Computed values

Crystal & Symmetry & Functional & E$_f$ [eV per atom] \\
\hline
orthorhombic BaMg$_5$Ga$_3$ & No. 63 & r²SCAN & -0.3 \\
tetragonal HfTiRh$_2$ & No. 123 & r²SCAN & -0.8 \\
rhombohedral Zr$_3$Ta$_2$C$_5$ & No. 166 & r2SCAN+rVV10 & -0.9 \\
monoclinic Ca$_7$V$_3$N$_9$ & No. 11 & r²SCAN & -1.3 \\
MgZnSeS & Pna21 & r2SCAN+rVV10 & -1.2 \\
UMg16Al12 & I-43m & r²SCAN & 0.0 \\
cubic Si$_3$As$_4$ & No. 215 & r²SCAN & -0.1 \\
triclinic Li$_{10}$SiP$_2$S$_{12}$ & No. 1 & HSE & -1.1 \\
monoclinic ZrCu$_3$Si$_2$ & No. 12 & r²SCAN & -0.4 \\
tetragonal CuBe$_7$Sn$_8$As$_{16}$ & No. 82 & r2SCANh & -0.2 \\
monoclinic SrHf(AsO$_4$)$_2$ & No. 12 & r²SCAN & -2.4 \\
rhombohedral Tl$_2$Mg(CO$_3$)$_2$ & No. 148 & r2SCAN+rVV10 & -1.7 \\
monoclinic Ba$_4$Sn$_{11}$NbO$_{16}$ & No. 6 & r²SCAN & -1.8 \\
orthorhombic LiSc$_2$O$_3$ & No. 71 & r2SCAN+rVV10 & -3.3 \\
hexagonal La$_{23}$PdAl$_{72}$ & No. 187 & r²SCAN & -0.4 \\
cubic LiPa$_3$O$_8$ & No. 221 & HSE & -3.6 \\